First-principles data

When the reaction GaCl3(g) + H* → GaCl2* + HCl(g) (exchange with a surface group; the two bonds swap partners) at a surface Si atom on H-passivated Si(001)-(2×1) (2.36 nm² slab cell) is calculated with transition-state theory on rev-vdW-DF2//r2SCAN+rVV10 (remark: not checked against measurements), the log k (base 10, s⁻¹) referenced to the adsorbed state, T = 800 °C is 8.1 and the log k (base 10, s⁻¹) referenced to the adsorbed state, T = 1000 °C is 8.9.
When the reaction O-H* + RuCpEt(CO)2 → O-Ru(C5H5)(CO)2* + C2H6 (first ligand exchange) on OH-terminated α-cristobalite SiO2(101), 4.9 single SiOH/nm² (1.63 nm² slab cell) is calculated with transition-state theory on r2SCAN+rVV10 (remark: this method missed its lab check on barriers), the log k (base 10, s⁻¹) referenced to the adsorbed state, T = 100 °C is -3.2, the log k (base 10, s⁻¹) referenced to the adsorbed state, T = 200 °C is 0.2, the log k (base 10, s⁻¹) referenced to the adsorbed state, T = 300 °C is 2.4 and the log k (base 10, s⁻¹) referenced to the adsorbed state, T = 400 °C is 3.9.
When the reaction SiH2Cl* + H* → SiH2* + HCl(g) (elimination from an adsorbed fragment; the group's Cl leaves with the other site's H, and its Si atom bonds to that site) at neighbouring atoms of two dimers in one row (Ge-SiH2Cl and Ge-H) on otherwise H-terminated Si(001)-(2×1) (2.36 nm² slab cell) is calculated with transition-state theory on RPBE//r2SCAN+rVV10 (remark: not checked against measurements), the common logarithm of the rate constant in s⁻¹ for going from the path's initial state over the barrier at 400 °C is -5.1, the common logarithm of the rate constant in s⁻¹ for going from the path's initial state over the barrier at 600 °C is -0.9, the common logarithm of the rate constant in s⁻¹ for going from the path's initial state over the barrier at 800 °C is 1.8 and the common logarithm of the rate constant in s⁻¹ for going from the path's initial state over the barrier at 1000 °C is 3.6.